First-principles data

## Ti2Pr2O5S2 [I4/mmm]
r2SCAN + SOC results
remark: The undoped crystal's own electrons and holes change the coefficient by 10 μV/K or more up to 10¹⁸ per cm³ at 900 K, and the second set's often at heavier doping and lower temperature too. Those values hang on the gap, and on giving electrons and holes the same relaxation time. r2SCAN usually makes a gap too narrow. In the DFT code and without spin-orbit coupling, HSE06 gives these bands a gap of 2.05 eV
relaxation-time-normalized electrical conductivity of the undoped crystal at 600 K: 0.00012 ×10¹⁸ per Ω m s
relaxation-time-normalized electrical conductivity of the undoped crystal at 900 K: 0.0078 ×10¹⁸ per Ω m s